VPdGa in P6₃/mmc, hexagonal was studied in r2SCAN+rVV10 (remark: not the ground state; doubtful), where its cell volume per atom equals 14.0 Å³/atom. InAl₂N₂As in P3m1, trigonal (at the lattice parameters of GaAl₂N₂As) was studied in DFT (PBEsol) (remark: doubtful), where its reflectivity at 589 nm equals 37.12 % and its index of refraction n for 589 nm light equals 1.673. Within MACE-MPA-0 (machine-learned potential), ZrTa₂CrC₄ in R3m, rhombohedral is found to have a Hill shear modulus of 180.1 GPa, a VRH Young's modulus of 451.2 GPa, a single-crystal elastic constant C11 of 532.6 GPa, a single-crystal elastic constant C12 of 176.7 GPa, a single-crystal elastic constant C13 of 195.4 GPa and a single-crystal elastic constant C33 of 537.2 GPa. BiFe₂AlO₆ in P4/mmm, tetragonal was studied in r2SCAN+SOC, where its density of electronic states g(E) within roughly 0.2 eV on either side of the Fermi level equals 0.319 states/eV per atom, its largest local magnetic moment (spin contribution) equals 3.392 Bohr magnetons and its largest single-atom μ_orb (magnitude) equals 0.031 Bohr magnetons. Within hybrid DFT (HSE06), In₃Ga₂As₂Sb₃ in Cm, monoclinic is found to have a calculated direct band gap of 0.181 eV. CaGdIrPt in Amm2, orthorhombic was studied in DFT (LDA), where its largest local magnetic moment (spin contribution) equals 6.913 Bohr magnetons. Within PET-MAD-S 1.6 (machine-learned potential), GaAl4N2P3 in R3m (-1.6% biaxial strain in the (10-10) plane) is found to have an energy relative to the unstrained structure of 6.079 meV per atom and an avg. in-plane stress (+ = tension) of -3.777 GPa. InGaSb2 in P-4m2 was studied in hybrid DFT (HSE06), where its density of electronic states g(E) within roughly 0.2 eV on either side of the Fermi level equals 0.304 states/eV per atom and its avg. Fermi velocity vF equals 14.51 10⁵ m/s.